Computed values

At the PBEsol on HSE06 geometries level, the chlorine-hafnium pair (ClO–HfAl) in corundum (alumina) (charge +1, spin 1/2, about C1 symmetry, nucleus: Hf with 5 O at 2.00 to 2.22 Å and 1 Cl at 2.37 Å, part of the defect and with the most spin) shows a N↑ − N↓ in the atom's Voronoi cell of 0.579 electrons.
At the DFT-r2SCAN level, the aluminum-nitrogen pair (AlHf–NO) in ordered Hf₀.₅Zr₀.₅O₂ (space group Pc) (polar orthorhombic phase, Hf and Zr in alternate (001) planes, charge +1, at a 3-fold site of O, C1 symmetry, atom: the defect's Al, with 4 O and 1 N as neighbours) shows an Einstein wavenumber ν̃_E in the stiffest direction with the remaining atoms held fixed of 530 1/cm, a ν̃_E (intermediate-stiffness axis, all other atoms fixed) of 421 1/cm and a lowest principal Einstein frequency of the atom with the rest of the lattice held fixed of 314 1/cm.